First-principles data

| crystal | symmetry | system | method | remark | formation energy [eV] |
|---|---|---|---|---|---|
| In5Al3Sb8 | Cm | neutral Sb vacancy (site 6 of 8), 48-atom cell, from the pure elements | r2SCAN+rVV10 | doubtful: it includes the strain energy of another functional's geometry | 2.52 |
| HfPd4Te5Se5 | P3m1 | neutral Se vacancy (site 1 of 5), 45-atom cell, from the pure elements | r2SCAN+rVV10 | - | 1.09 |
| CuAg2Mg | #119 | neutral Ag_Mg, 36-atom host supercell, chemical potentials taken from the elemental phases | r2SCAN meta-GGA | - | 0.60 |
| CsTe2O6 | Fd-3m | neutral Cs vacancy, 36-atom cell, from the pure elements | mBEEF | doubtful: it includes the strain energy of another functional's geometry | 3.97 |
| beta-ThNa2F6 | - | neutral H_i, 27-atom host supercell, chemical potentials taken from the elemental phases | r2SCAN meta-GGA | - | 3.69 |
| B2PAs | #8 | neutral As_P, 36-atom supercell under +1.2% (10-10) biaxial strain ({211} of the parent cubic lattice), pure-element chemical potentials | HSE06 hybrid DFT | doubtful: it includes the strain energy of another functional's geometry | 0.58 |
| Ti2TaNbC4 | Pmmm | neutral C vacancy (next to 2 Nb, 2 Ta and 2 Ti), 32-atom cell, from the pure elements | r2SCAN+SOC | doubtful: it includes the strain energy of another functional's geometry | 0.90 |
| YHfNi2Al4 | Amm2 | neutral Al-on-Hf antisite, 32-atom cell, from the pure elements | r2SCAN meta-GGA | - | 1.28 |
| Co5V4Sb5 | #82 | neutral Sb_V, 28-atom host supercell, chemical potentials taken from the elemental phases | SOGGA11 | doubtful: it includes the strain energy of another functional's geometry | 2.37 |
| Al2CuY | #12 | neutral Vac_Cu (site 1 of 2), 36-atom host supercell, chemical potentials taken from the elemental phases | MACE-MPA-0 (machine-learned potential) | - | 1.67 |
| SrSbAsO6 | #149 | neutral Cu_i, 27-atom host supercell, chemical potentials taken from the elemental phases | r2SCAN meta-GGA | - | 3.25 |
| Cu9Pd2Pt | #123 | neutral Vac_Cu (site 3 of 4), 48-atom host supercell, chemical potentials taken from the elemental phases | HSE06 hybrid DFT | doubtful: it includes the strain energy of another functional's geometry | 1.21 |